{"formula": "bare tungsten(110)", "case": "reaction Si2Cl6 → Si(SiCl3)Cl2* + Cl* at a full inhibitor layer of (dimethylamino)trimethylsilane (bound by SiMe3(NMe2) → SiC5H14N* + ½ H2; 2.0 per nm²), 1.48 nm² supercell, gas pressure 10 Pa", "xc": "transition-state theory on rev-vdW-DF2//r²SCAN+rVV10", "remark": "not checked against measurements; from a constrained structure, not a true saddle; other bonds change too; the inhibitors move aside, over an unknown barrier; the top may be a constrained point on the way into the layer; with estimated vibrations", "common logarithm of the net per-site reaction rate in s⁻¹ at 250 °C, competition from other reactions ignored": -6.7, "common logarithm of the net per-site reaction rate in s⁻¹ at 400 °C, competition from other reactions ignored": -5.2, "common logarithm of the net per-site reaction rate in s⁻¹ at 550 °C, competition from other reactions ignored": -4.3}
{"formula": "aminated monoclinic HfO2(001), with 3.8 bridging NH2 and 3.8 bridging OH per nm²", "case": "MoO2Cl2 adsorbed, 1.06 nm² cell", "xc": "ωB97M-V//r²SCAN+rVV10", "remark": "not checked against measurements; the slab has a lower form", "adsorption energy of the intact molecule, negative when bound [eV]": -2.01}
{"formula": "(101) face of α-cristobalite (SiO2) bearing 4.9 silicon–hydrogen bonds per square nanometer", "case": "reaction Si-H* + RuCp2 → Si-Ru(C5H5)* + CpH (RuCp2 = bis(cyclopentadienyl)ruthenium), 1.63 nm² surface unit cell", "xc": "r²SCAN+rVV10", "remark": "not checked against measurements", "reaction energy to the adsorbed products, relative to the separated reactants [eV]": 1.75, "energy of the separated products relative to the separated reactants [eV]": 2.45, "desorption energy of the gaseous by-product [eV]": 0.70}
{"formula": "TiN(100) (clean surface)", "case": "Mo(CO)6 adsorbed on a full inhibitor layer of 1-hexyne (bound by BuCCH → C6H9* + ½ H2; 5.6 per nm²), 1.78 nm² supercell, gas pressure 10 Pa", "xc": "transition-state theory on optB88-vdW//r²SCAN+rVV10", "remark": "not checked against measurements; its electronic state is in doubt; with estimated vibrations", "log10 of the equilibrium fractional coverage by the intact molecule at 250 °C, ignoring reactions": -9.0}
{"formula": "bare Cu(110)", "case": "reaction [C6H5N]H* + Hf(NMe2)4 → [C6H5N]Hf(NMe2)3* + HNMe2 (Hf(NMe2)4 = tetrakis(dimethylamido)hafnium) at a full inhibitor layer of aniline (bound by aniline → C6H6N* + ½ H2; 3.7 per nm²), 1.08 nm² cell", "xc": "r²SCAN+rVV10", "remark": "an unconfirmed saddle", "shorter of the two reacting H-N distances at the TS [angstrom]": 1.29, "longer of the two H-N distances involved in the reaction at the transition state [angstrom]": 1.31, "shorter of the two reacting Hf-N distances at the TS [angstrom]": 2.18, "longer of the two Hf-N distances involved in the reaction at the transition state [angstrom]": 2.32}
{"formula": "bare Ru(0001)", "case": "HfCl4 adsorbed on a full inhibitor layer of CF3C2H4SH (bound by CF3C2H4SH → C3H4SF3* + ½ H2; 5.7 per nm²), 1.57 nm² cell, gas at 10 Pa", "xc": "transition-state theory on rev-vdW-DF2//r²SCAN+rVV10", "remark": "not checked against measurements; with estimated vibrations", "log10 of the equilibrium fractional coverage by the intact molecule at 250 °C, ignoring reactions": -11.0}